DFT results

r2SCAN predicts that P on Si's site next to P on Si's site in beta-Si3N4 (P63/m) (charge -2) (remark: such values missed their lab check) has an initial-state N 1s core-level binding energy shift relative to the pristine crystal for an atom 1.6 Å from the defect center of -2.03 eV, an initial-state N 1s core-level binding energy shift relative to the pristine crystal for an atom 1.7 Å from the defect center of -1.12 eV, an initial-state N 1s core-level binding energy shift relative to the pristine crystal for an atom 2.1 Å from the defect center of -3.33 eV, an initial-state N 1s core-level binding energy shift relative to the pristine crystal for an atom 2.2 Å from the defect center of -1.49 eV, an initial-state N 1s core-level binding energy shift relative to the pristine crystal for an atom 2.7 Å from the defect center of -0.24 eV and an initial-state Si 2p core-level binding energy shift relative to the pristine crystal for an atom 2.7 Å from the defect center of -1.08 eV.